At the PET-OMat-S (machine-learned potential) level, Al<sub>4</sub>Ni<sub>3</sub>Ru (P4/mmm) (remark: without LO-TO splitting) shows a highest optical phonon frequency at Γ of 418 cm-1. According to PET-OMat-S (machine-learned potential), TiCsSe<sub>2</sub> (C2/c) (-3% (100) biaxial strain, out-of-plane dimension fixed) has an E(ε) − E(0) of 7.913 meV atom⁻¹ and an average of the two in-plane principal stresses (tension taken as positive) of -1.190 GPa. According to HSE06 hybrid DFT, SnAu<sub>3</sub>Sr (P4/nmm) has a V/N of 24.5 Å³/atom. According to PET-MAD-S 1.6 (machine-learned potential), CuAg<sub>2</sub>SbS<sub>4</sub> (I-42m) has a B<sub>0</sub> of 60 GPa. At the PET-MAD-S 1.6 (machine-learned potential) level, MoHfCN (R3m) shows a B<sub>0</sub> of 267 GPa. At the RPA@r2SCAN level, CoCr (P4/mmm) shows a formation energy from the elements of 0.11 eV atom⁻¹. According to PBEsol+D3(BJ), HgSe (Pnma) has a calculated minimum vertical band gap of 1.429 eV. Experiment gives HgSe (F-43m) a band gap of 0.0 eV (zero-gap material). At the HSE06 hybrid DFT level, PbVO<sub>2</sub> (R-3m) (moments aligned ↑↑↓↓) shows a total magnetic moment per atom of 0.00 μB/atom. At the MACE-MPA-0 (machine-learned potential) level, Pd<sub>2</sub>Co<sub>3</sub>Ge<sub>3</sub> (P3m1) shows a V/N of 13.7 Å³/atom. At the GGA-PBEsol level, Ga<sub>2</sub>Si<sub>2</sub>Se<sub>7</sub> (C2/m) shows an arithmetic mean of the Voigt and Reuss shear moduli of 16.29 GPa, an E<sub>VRH</sub> of 43.35 GPa, a Poisson's ratio (Hill) of 0.331, a longitudinal wave speed c<sub>L</sub> in a polycrystal of 3.768 km s⁻¹, a polycrystalline transverse sound velocity of 1.895 km s⁻¹ and an elastic Debye temperature θ<sub>D</sub> of 216.6 K. At the PET-MAD-S 1.6 (machine-learned potential) level, Ag<sub>3</sub>K<sub>2</sub>FrSb<sub>2</sub> (R-3m) (remark: without LO-TO splitting) shows a highest optical phonon frequency at Γ of 197 cm-1. At the GAM level, LaInWO6 (P312) (remark: doubtful) shows a hole eff. mass (directional harmonic avg.) of 3.051 mₑ. According to HSE06 hybrid DFT, CuPtPTe<sub>2</sub> (Cmc2<sub>1</sub>) (remark: doubtful: it includes the strain energy of another functional's geometry) has a formation energy from the elements of -0.33 eV atom⁻¹. At the PBEsol+DMFT level, Cu<sub>3</sub>Pt<sub>4</sub>Mn (Pmmm) shows a calculated electronic band gap of 0.00 eV. At the GGA-PBEsol level, A15 AuZr<sub>3</sub> ((110) biaxial strain, ε = -1%) shows a density of states within about 0.2 eV of the Fermi energy of 1.065 states/eV per atom, an E(ε) − E(0) of 2.564 meV atom⁻¹ and an average of the two in-plane principal stresses (tension taken as positive) of -2.116 GPa. According to r2SCAN meta-GGA, Pt<sub>5</sub>Gd<sub>2</sub>Si<sub>2</sub> (P4/mmm) has a polycrystalline transverse sound velocity of 1.920 km s⁻¹ and an elastic Debye temperature θ<sub>D</sub> of 248.1 K. At the DFT-LDA level, COSe (R3m) shows a V/N of 19.8 Å³/atom. According to LDA (VWN), NiGeOS (P4/nmm) has a density of states within about 0.2 eV of the Fermi energy of 0.464 states/eV per atom. At the r2SCAN meta-GGA level, Zr<sub>2</sub>La<sub>2</sub>SiO<sub>9</sub> (C2/m) shows a V/N of 13.8 Å³/atom. According to SevenNet-l3i5 (machine-learned potential), Cu<sub>2</sub>NiCo (P-6m2) has a B<sub>0</sub> of 188 GPa. At the GGA-PBEsol level, Cr<sub>3</sub>Ti<sub>5</sub> (P4/mmm) (at the lattice parameters of V<sub>5</sub>Cr<sub>3</sub>) shows a calculated electronic band gap of 0.00 eV. At the r2SCAN meta-GGA level, PtNiSi<sub>4</sub> (P2<sub>1</sub>2<sub>1</sub>2) shows an elastic Debye temperature θ<sub>D</sub> of 437.1 K. At the rVV10 level, C<sub>12</sub>H<sub>10</sub>As<sub>2</sub>Te<sub>2</sub> (P1) (remark: doubtful: it relaxed to a cell whose proportions differ from the given one's by over 8%) shows a V/N of 13.4 Å³/atom. According to GGA-PBEsol, YPd6Sb (P4/mmm) (-2.4% uniaxial strain along [001]) has a V/N of 16.1 Å³/atom. According to EAM (force field), PtCu5Al4 (P3m1) has an arithmetic mean of the Voigt and Reuss shear moduli of 25.71 GPa, an E<sub>VRH</sub> of 70.32 GPa, a C<sub>11</sub> of 133.5 GPa, a C<sub>12</sub> of 87.68 GPa, a C<sub>13</sub> of 56.85 GPa and a C<sub>33</sub> of 130.5 GPa. At the rVV10 level, SnS<sub>2</sub> (P4<sub>2</sub>/nmc) shows an arithmetic mean of the Voigt and Reuss shear moduli of 14.05 GPa, an E<sub>VRH</sub> of 36.65 GPa, a C<sub>11</sub> of 93.64 GPa, a C<sub>12</sub> of 8.06 GPa and a C<sub>13</sub> of 21.11 GPa. According to r2SCAN meta-GGA, CoNi<sub>4</sub>Nb (F-43m) has a V/N of 11.8 Å³/atom. According to PET-OMat-S (machine-learned potential), Ni<sub>6</sub>CoFe (P4/mmm) has a formation energy from the elements of -0.03 eV atom⁻¹. According to GGA-PBEsol, Au2CuSn (Fm-3m) (at 2 GPa) has a lowest optical-branch frequency at the BZ center (negative for an imaginary mode) of 84.08 cm-1. At the r2SCAN meta-GGA level, CdGa<sub>2</sub>Ni<sub>6</sub> (C2/m) shows a ⟨d⟩ from the Cd site to its 10 NNs of 2.571 angstrom. At the GGA-PBEsol level, ZnBaGe<sub>2</sub>O<sub>6</sub> (R-3) shows an ε<sub>s</sub> of 11.4. According to LAK, PbZn4S3Se2 (R3m) has a hole eff. mass (directional harmonic avg.) of 0.533 mₑ.